r2SCAN predicts that the (100) surface plane of Mn$_{3}$Rh$_{13}$ (#38) has a specific surface energy of 2.49 J/m^2.

r2SCAN gives the (11$\bar{2}$3) surface plane of PaV$_{3}$O$_{6}$ (#146) (remark: may be polar) a specific surface energy of 1.51 J/m^2.

r2SCAN predicts that the (100) surface of Sc5Ge2Se2 (Cmce) has a specific surface energy of 0.57 J/m^2.

r2SCAN predicts that the (001) surface plane of CsCuSe$_{2}$ (#14) has a specific surface energy of 0.21 J/m^2.

r²SCAN+rVV10 predicts that the (11$\bar{1}$) surface plane of SnTe$_{5}$ (#10) has a specific surface energy of 0.31 J/m^2.

r²SCAN+rVV10 gives the (021) surface plane of Ga$_{2}$TeS$_{2}$ (#9) a specific surface energy of 0.52 J/m^2.

r²SCAN+rVV10 gives the (110) surface plane of vanadium antimonate (#60) a specific surface energy of 0.30 J/m^2.

r2SCAN predicts that the (33$\bar{1}$) surface plane of MgBe$_{2}$S$_{3}$ (#9) has a specific surface energy of 0.62 J/m^2.

r2SCAN predicts that the (011) surface plane of YCu$_{2}$ (#74) has a specific surface energy of 1.19 J/m^2.

r2SCAN gives the (010) surface plane of Zr$_{8}$C$_{4}$N$_{3}$ (#12) a specific surface energy of 1.71 J/m^2.

r2SCAN gives the (323) surface plane of SrLa$_{5}$In$_{6}$ (#71) (remark: perhaps lowered by a distortion) a specific surface energy of 0.81 J/m^2.

r²SCAN+rVV10 predicts that the (111) surface plane of chalcopyrite zinc tin antimonide has a specific surface energy of 0.70 J/m^2.

r2SCAN predicts that the (110) surface of Hf3Ni3Sb4 (I-43d) (no spin) has a specific surface energy of 1.33 J/m^2.

r2SCAN predicts that the (010) surface plane of Ag$_{2}$CdSiSe$_{3}$S (#1) has a specific surface energy of 0.32 J/m^2.

r2SCAN gives the (114) surface plane of YAgIn$_{2}$ (#139) a specific surface energy of 0.95 J/m^2.

r2SCAN gives the (102) surface of LaIr2Ge2 (P4/nmm) a specific surface energy of 1.44 J/m^2.